DFT results

harmonic transition-state theory on RPBE//rev-vdW-DF2 predicts that surface decomposition of SiH2F* to SiHF* + H* on the Si termination of tetragonal-phase WSi2(112) (remark: the surface itself rearranges) has a common logarithm of the rate constant of the back reaction in s⁻¹ per site, at 300 °C and unit coverages of 5.5. DFT-HSE06 gives Hf3As2 (Pnma) (r2SCAN structure, axes b < c < a) a v_F (Fermi-surface average) of 4.20 ×10⁵ m/s. DFT-r2SCAN gives 1L-NbOI2 (NbOI2-type) (at +2% strain along the metal-oxygen chain axis with the other axis held, in a form with the cell's two metals shifted opposite ways, on the polar form's lattice) (remark: not checked against measurements) an E_tot − E_tot(polar) of 12.62 meV per 8-atom cell. r²SCAN+rVV10 predicts that 2,2,6,6-tetramethyl-3,5-heptanedione (enol) adsorbed on TiN(111), with a full layer of NH in the places of the next N (molecularly adsorbed at 0.68 per nm²) (remark: an idealized termination) has a net Bader charge of the adsorbate of -0.04 e and a change in work function on adsorption (ΔΦ) of -0.16 eV. LAK on r²SCAN geometries gives an O atom (bonded to 2 In, 1 Ga and 1 Zn; 3.64 Å from the defect) at interstitial H (charge +1; as a hydroxyl; nearest metals Ga at 2.4 Å, Ga at 2.5 Å, Ga at 2.8 Å, Ga at 2.8 Å and In at 3.2 Å) in a-In–Ga–Zn–O with cation ratio In:Ga:Zn = 2:3:1 (remark: such values missed their lab check; a learned potential made the glass) a ¹⁷O quadrupolar coupling constant C_Q of 2.95 MHz. DFT-PBEsol gives the Sb–vacancy pair (E center) (Sb_Si–V_Si) in Si-I (in the lowest-energy configuration along its migration path) (remark: a rival form or path lies close; the same calculation in r2SCAN missed its lab check) a lowest principal value of the elastic dipole tensor for q = +1, E_F = E_VBM (positive = expansive) of -10.1 eV, an intermediate principal double-force moment of the defect (elastic dipole, positive = expansive), charge +1, Fermi level at the top of the valence band of -10.1 eV and a maximum principal elastic dipole, charge +1, E_F − E_VBM = 0 (positive for expansion) of 4.3 eV. r²SCAN on HSE06 geometries gives substitutional Ga on the In site (Ga_In) in bixbyite In2O3 (charge +1, spin 1/2, on the In site with 6 O at a mean 2.18 Å, about C1 symmetry, nucleus: O with 1 Ga at 2.13 Å and 2 In at 2.23 to 2.34 Å, with the most spin) a quadrupolar coupling constant χ of oxygen-17 of -9.79 MHz and a spin-up minus spin-down electron count in the atom's Voronoi cell of 0.611 electrons. ωB97M-V//r²SCAN+rVV10 predicts that the reaction [C4H12NSi]* + Ru(tmm)(CO)3 → [C4H12NSi]Ru(tmm)(CO)2* + CO (Ru(tmm)(CO)3 = tricarbonyl(trimethylenemethane)ruthenium) at a full inhibitor layer of bis(dimethylamino)dimethylsilane (bound by SiMe2(NMe2)2 + H* → SiC4H12N* + C2H7N; 3.1 per nm²), less one molecule per cell, on amorphous Ta2O5 with 4.7 OH per nm² (1.27 nm² cell) (remark: not checked against measurements; one patch of a glass that a learned potential made; the slab has a lower form) has a reaction energy from the separated reactants to the adsorbed products of 0.45 eV and a reaction energy from the separated reactants to the separated products of 0.46 eV. transition-state theory on r²SCAN+rVV10 (no better than guessing on published processes) gives the initial uptake of MoO2Br2 after the inhibitor bis(dimethylamino)dimethylsilane (100 Pa; a full layer wherever it stays) on bare Mo(110) versus amorphous SiO2 with 4.1 OH per nm² (precursor at 10 Pa) (remark: this method missed its lab check on sticking probabilities; first steps on ideal surfaces, not a film's selectivity; one patch of a glass that a learned potential made; the slab has a lower form; this approach missed its lab check on selectivity; uptake on Mo(110) is rough) a log10[uptake rate on Mo(110) / uptake rate on SiO2] at 250 °C of 4.5. transition-state theory on r²SCAN+rVV10 predicts that PH3 adsorbed on a-Si2N2O (NH2: 1.7 nm⁻², OH: 3.4 nm⁻², NH: 3.4 nm⁻²) (surface cell area 1.18 nm²) (remark: not checked against measurements; one patch of a glass that a learned potential made; the slab has a lower form) has an Arrhenius activation energy E_a,des for desorption of the intact molecule, T = 250 °C of 0.22 eV, a log10(A_des / s⁻¹) for molecular desorption at 250 °C of 14.4, a base-10 logarithm of the rate constant for desorption of the intact molecule in s⁻¹ at 150 °C of 11.7, a base-10 logarithm of the rate constant for desorption of the intact molecule in s⁻¹ at 250 °C of 12.3, a base-10 logarithm of the rate constant for desorption of the intact molecule in s⁻¹ at 350 °C of 12.6 and a base-10 logarithm of the rate constant for desorption of the intact molecule in s⁻¹ at 450 °C of 12.8. HSE06+rVV10 on r²SCAN+rVV10 geometries gives one Ti atom on free-standing monolayer 1H-WSe2 with one W vacancy (where it lands from above, in a periodic sheet of 80 atoms) an E_HOMO − E_vac (atom side) of -5.51 eV and an ε_LUMO relative to E_vac on the atom's side of -4.92 eV. LAK predicts that La3Ni3Zn (Cmcm) (r2SCAN structure, axes a < b < c) has a specific Sharvin conductance, (001) plane of 0.317 ×10¹⁵ S/m², a specific Sharvin conductance, (100) plane of 0.441 ×10¹⁵ S/m², a specific Sharvin conductance, (010) plane of 0.287 ×10¹⁵ S/m², a specific Sharvin conductance, (110) plane of 0.424 ×10¹⁵ S/m², a specific Sharvin conductance, (101) plane of 0.436 ×10¹⁵ S/m² and a specific Sharvin conductance, (011) plane of 0.315 ×10¹⁵ S/m². rev-vdW-DF2 gives the band of the O-H stretch of OH bonded to two Al (the higher in wavenumber of 2 such; 2 modes per cell) at the reacting site before the step O-H* + Hf(OMe)4 → O-Hf(OMe)3* + MeOH on hydroxylated (0001) surface of α-Al2O3 at a bridging OH coverage of 15.3 nm⁻² (1.4 nm² surface cell) (remark: not checked against measurements) a per-cell infrared absorption intensity for light polarized normal to the surface of 20 km/mol. DFT-PBEsol gives tetragonal P42/nmc HfO2 with Ce substituting 6.25% of the cations (epitaxial constraint: polar phase (111), biaxial strain 0%, orientation of lowest energy for this phase, 1 SQS, Hf30Ce2O64) (remark: the same calculation in r2SCAN+rVV10 missed its lab check) a ΔE vs. polar Pca21 film of 60.9 meV per formula unit. dielectric-dependent range-separated hybrid r²SCAN predicts that Hf_W with adjacent adsorbed H in monolayer 2H-WS2 without substrate has a charge state with the lowest formation energy at midgap E_F of -1 e, a most positive stable charge state of 1 e and a lower limit of the stable charge-state range of -1 e. LC-ωPBE-D3(BJ)/SMD//B3LYP-D4 gives the aqueous cleavage of the Zn-O bond of Zn(OH)(H2O)2-OZn(OH)(H2O)2 (a cluster model of an oxide of In, Ga, Zn or Sn, such as IGZO or ITO) by water (helped by NH3) (3 further explicit waters, etchant at 1 mol/L, hydrolysis) (remark: this method missed its lab check; includes the metal's uptake of water; the metal may hold too few waters; forms with a further bridge, which can be much lower, were left out) a Gibbs free energy of association of the separated reactants into the reactant complex at 25 °C of -13.5 kJ mol⁻¹, a Gibbs free energy of activation for Zn–O bond cleavage at 25 °C relative to the separated reactants of 28.5 kJ mol⁻¹ and a ΔG(separated reactants → product complex) at 25 °C of 5.4 kJ mol⁻¹. ωB97M-V/SMD//B3LYP-D4 with 12 explicit outer waters gives the aqueous equilibrium [Co(HO2)(H2O)5]²⁺ + HO2⁻ ⇌ [Co(H2O2)(O2)(H2O)4]⁺ + H2O (ligand, in any protonation state: peroxide) (remark: this method missed its lab check; the method's mean absolute error on like measurements is 1.8 log units; a ligand is largely a radical, so the oxidation state is only formal) a base-10 logarithm of the binding constant K at 25 °C of 10.2 and a standard Gibbs free energy of reaction at 25 °C of -58.2 kJ mol⁻¹. B2GP-PLYP-D3(BJ)//ωB97X-D3(BJ) predicts that the gas-phase electron–SeBr3 collision process yielding the SeBr2⁺ fragment ion, a neutral Br atom and 2 free electrons (remark: not checked against measurements) has a thermochemical threshold at 0 K of 9.60 eV. DFT (LDA) gives Hf0.5Zr0.5O2:Ga,F (P21/c monoclinic) with 3.12% cation-site Ga and 1.56% anion-site F (cell and ions relaxed to zero stress, single Zr16Hf15GaO63F SQS cell) (remark: not checked against measurements) a minimum pseudocubic lattice parameter of 5.066 Å, an intermediate axis length of the pseudocubic unit cell of 5.150 Å and a longest pseudocubic axis of 5.236 Å. PBE0-D3(BJ)//ωB97X-D3(BJ) gives the gas-phase protolysis SiH2Cl2 + CH3OH → SiHCl2OCH3 + H2 a ΔH_r(T = 298 K) of -101.6 kJ mol⁻¹. optB88-vdW//rev-vdW-DF2 predicts that the CH3OH_ads → CH2OH_ads + H_ads step on the Ru/Si-terminated surface of CsCl-type RuSi(110) (remark: the same calculation in rev-vdW-DF2 missed its lab check) has an intrinsic activation energy of the surface step, from the adsorbed reactant of 1.22 eV and an energy of the activated complex relative to the reactant in the gas phase of 0.61 eV. optB86b-vdW predicts that a bilayer of α-In2Se3-type Ga2S3 (fourfold side down) in AbBcA CaAbC stacking (site letters run upward through the stack, cations lowercase and anions uppercase) (remark: not checked against measurements; sensitive to the choice of valence shells) has an energy relative to AbBcA BcCaB stacking of 5.19 meV per unit cell and a d_int (distance between the layers' facing atomic planes) of 3.130 Å. ωB97M-V//ωB97X-D3(BJ) predicts that the gas-phase dissociative ionization e⁻ + SiF2(OtBu) → SiF2 + OtBu⁺ (rearranged) + 2 e⁻ (remark: not checked against measurements) has a thermochemical threshold at 0 K of 8.56 eV. r²SCAN with semicore states predicts that a Zn atom (bonded to 4 O at 1.88 to 2.10 Å) in a-In–Ga–Zn–O with cation ratio In:Ga:Zn = 3:1:1 (melt-quench model no. 3, without defects) (remark: such values missed their lab check; a learned potential made the glass; the sign means little, as η is near 1) has a ⁶⁷Zn C_Q of 24.1 MHz.